DFT results

Q: What does r2SCAN+rVV10, at 0 K, by one route give for Rb3(OH)3·2H2O [Pm, no. 6]?
A: The spontaneous polarization is 29.5 μC cm⁻².

Q: What does r2SCAN, at 0 K, by one route give for lithium metaborate [Pna21, no. 33]?
A: The spontaneous polarization is 7.0 μC cm⁻².

Task: estimate the r2SCAN, at 0 K, by one route result for NaFeSe2 [Pna21, no. 33].
Answer: spontaneous polarization 46.3 μC cm⁻²

Q: What does r2SCAN+rVV10, at 0 K, by one route give for NaSiO2(OH) [P21, no. 4]?
A: The spontaneous polarization is 5.2 μC cm⁻².

Task: estimate the r2SCAN, at 0 K, by one route result for TlTaWO6 [Ima2, no. 46].
Answer: spontaneous polarization 49.4 μC cm⁻²

Task: estimate the r2SCAN+U, at 0 K, by one route result for CuMn2F6 [P2].
Answer: spontaneous polarization 0.1 μC cm⁻²